Calculated properties

[RPBE ΔSCF on r2SCAN+rVV10 geometries] bare Pd(111) slab, Si atom (in SiH; bonded to H, and to 3 Pd of the surface) of the adsorbed product of the step SiH4 → SiH3* + H*, adsorbed at a surface density of 0.95 × 10¹⁴ per cm² (remark: its lab check passed, but had no case like this; the product may have lower forms): core-level Si 2p3/2 binding energy (from the Fermi level, calibrated to one measured line) = 99.89 eV
[HSE06 ΔSCF on r2SCAN+rVV10 geometries] bare Si0.5Ge0.5(100), with buckled dimers (p(2×2)), surface Si atom (bonded to Si and Ge, and to 2 O of the adsorbate; 2.8 Å below the adsorbate-free surface's top heavy atom; one of 2 alike) beside reacted O3 (split into 3 × O (on Si)), coverage 0.82 per nm² (remark: one random arrangement of the alloy; other products may be lower): core-level Si 2p3/2 binding energy (from the vacuum level of the adsorbate-free surface, calibrated to one measured line) = 105.58 eV, core-level Si 2p3/2 binding-energy shift (relative to the substrate's own line) = 1.36 eV